Computed values

r2SCAN+rVV10 run on zinc beryllium telluride (Zn3BeTe4) in P-43m, (110) surface plane, terminated by Te over 2 Zn, from the bulk band edges finished: IP = 5.36 eV
r2SCAN+rVV10 run on barium titanium sulfide (Ba2TiS4) in Pnma, (010) surface plane, terminated by S over Ba2TiS2, from the bulk band edges finished: IP = 5.95 eV
DFT-HSE06 run on Ba2ZnAsN in P21/m, (001) surface, ending in Ba over As, from the bulk band edges finished: IP = 2.62 eV
DFT-HSE06 run on KOH·4H2O(010) slab in P21/c, terminated by H over H and O, from the bulk band edges finished: IP = 6.84 eV
r2SCAN+rVV10 run on In4(P2S6)3(10-1) slab in P21/c, terminated by S (out of In2P2S6) over PS3 (out of InP2S6), InPS3 (out of InP2S6), In2P2S5 (out of In2P2S6) and InP2S6, from the bulk band edges finished: IP = 6.61 eV
DFT-HSE06 run on Sr3(BO3)As(10-11) slab in P63/mmc, terminated by a half layer of As over Sr, from the bulk band edges finished: IP = 3.49 eV
DFT-r2SCAN run on CaWON2 in Pmc21, (110) surface, ending in O over N, from the bulk band edges finished: IP = 5.90 eV
r2SCAN+U run on sodium cobalt oxide (Na3CoO3) in P-1, (001) surface plane, terminated by Na over O, from the bulk band edges finished: IP = 3.63 eV